First-principles data

Experiment gives FeSb2 (Pnnm) a formation enthalpy of -15.1 kJ/mol (298 K). DFT (r2SCAN) predicts that iron diantimonide in No. 58 (NM calculation) has a formation energy of 0.14 eV per atom.